{"formula": "Rh(CH2CHCH2)(CO) adsorbed on Si-terminated RhSi(011) (MnP type, axes b < a < c) carrying 15.2 preadsorbed Si per nm²", "case": "slab area 1.58 × 10⁻¹⁴ cm² per cell", "xc": "RPBE//rev-vdW-DF2", "remark": "the same calculation in rev-vdW-DF2 missed its lab check on clean surfaces", "reaction energy to form it from solid rhodium and gaseous CH4, H2O and H2 [eV]": 4.69}
{"formula": "gas-phase reaction Hf(CH3O)3Cp + Si(OH)3(Si(OH)3) → Hf(Si(OH)3)(CH3O)2Cp + Si(OH)3(OCH3)", "case": "second reactant: a molecular model of an oxygen vacancy, which is an Si-Si bond; surface modeled: silica", "xc": "PBE0-D3(BJ)//ωB97X-D3(BJ)", "remark": "not checked against measurements", "enthalpy of reaction at 298 K [kJ mol⁻¹]": 20.4}
{"formula": "bixbyite-phase In2O3(111) after hydroxylation, with 3.4 OH/nm² in bridging positions", "case": "In atom (in C2H6In; bonded to 2 C, and to 2 O of the surface) of the adsorbed product of the step O-H* + InMe3 → O-InMe2* + CH4, surface coverage 0.56 nm⁻²", "xc": "PBEsol ΔSCF on r2SCAN+rVV10 geometries", "remark": "its lab check passed, but had no case like this; the product may have lower forms", "In 3d5/2 binding energy shift relative to the substrate peak [eV]": 0.55}
{"formula": "hydroxylated α-Al2O3(0001) (15.3 bridging OH/nm²)", "case": "band of the rock of CH2 bonded to C and Ru (mixed with the twist of CH2 bonded to C and Ru; rock of CH3 bonded to C; the highest in wavenumber of 3 such; one mode per cell) at the reacting site after the step Ru(dmbd)(CO)3 → Ru(dmbd)(CO)2* + CO (dmbd = 2,3-dimethylbutadiene), computational cell 1.4 nm² in area", "xc": "r2SCAN+rVV10", "remark": "such values missed their lab check in r2SCAN+rVV10; the product may have lower forms", "harmonic vibrational wavenumber ν̃ [cm⁻¹]": 1211}
{"formula": "amorphous In-Ga oxide (In:Ga = 1:1)", "case": "mean spectrum of 8 random O atoms, defect-free, quenched sample 8, 1 eV broadening, energy scale calibrated to ZnO's measured peak", "xc": "r2SCAN with a full core hole", "remark": "not checked against measurements; a learned potential made the glass", "O K-edge absorption cross section at the 1st of 2 peaks [Mb]": 1.09, "peak absorption cross section at the oxygen K edge (2nd peak out of 2) [Mb]": 0.84}
{"formula": "4H-SiC", "sg": "P63mc", "case": "Be on Si's site next to Ti on Si's site, 4H polytype, charge 0, spin 1, on the hexagonal site of Si and the quasi-cubic site of Si, about Cs symmetry, nucleus: C with 1 Be at 1.79 Å and 3 Si at 1.87 to 1.88 Å, 3.16 Å from the atom with the most spin", "xc": "HSE06 hybrid DFT", "A(¹³C) principal value (smallest in magnitude) [MHz]": 1.85, "intermediate-magnitude principal value of the ¹³C hyperfine tensor [MHz]": 3.77, "principal ¹³C hyperfine coupling constant of largest magnitude [MHz]": 11.7, "core-polarization contribution to the ¹³C isotropic hyperfine coupling constant [MHz]": -4.23}
{"formula": "thermal ALD of NiAl on Al-terminated NiAl(100) from Ni(iPr-amd)2, then Al(N(CH3)2)3, then H2", "case": "doses: 10 Pa for 2 s then 100 Pa for 10 s then 100 Pa for 10 s, with 5 s purges, iPr-amd: N,N'-diisopropylacetamidinate", "xc": "a mean-field microkinetic model on r2SCAN+rVV10//rev-vdW-DF2 (worse than guessing on published processes)", "remark": "this model missed its lab check; the model has no sink for the precursor's carbon, so any that stays limits growth; no growth of NiAl, with solid C favoured; that may be false, as this functional puts deposition too far uphill", "net Al gain per ALD cycle at a substrate temperature of 100 °C [atoms/nm²]": 0.00, "net Ni gain per ALD cycle at a substrate temperature of 100 °C [atoms/nm²]": 0.00}
{"formula": "GaAs(100)-(2×2), ending in As-S pairs", "case": "recoil ejection of AsS from the surface, kick along the outward normal to the group AsS as a whole with ligands that it shared with its neighbours, which has 2 As-Ga and 2 S-Ga bonds to the surface and whose As is outermost, 1.28 nm² cell at 0 K", "xc": "RPBE on r2SCAN geometries", "remark": "not checked against measurements", "frozen-fragment dissociation energy for loss of neutral AsS [eV]": 5.83}